DFT results

MgSb$_{2}$Se$_{4}$ (#36) was studied in DFT-HSE06, where its calculated smallest valence-to-conduction band separation at the same k-point equals 1.75 eV, its calculated E$_{g}$ (with SOC) equals 1.53 eV and its calculated direct band gap with SOC equals 1.67 eV.

Within r2SCAN+U, Sr$_{3}$Ta$_{2}$VO$_{9}$ (#164) is found to have a rate of change of the band gap with pressure of -30.0 meV/GPa, a calculated change in band gap per unit volumetric strain of 4.80 eV, a calculated rate of change of the minimum vertical gap with the natural logarithm of volume of 4.02 eV, a slope of ln(magnetic moment) vs. ln(volume) of 0.44 and an incompressibility K of 160 GPa.